amorphous-phase InGaZnO₄, Ga atom (bonded to 4 O at 1.82 to 1.87 Å) (the lower in coupling of 2 such), defect-free, quenched sample 7 by r2SCAN with semicore states (remark: such values missed their lab check; a learned potential made the glass) => quadrupole coupling C_Q of ⁷¹Ga 8.0 MHz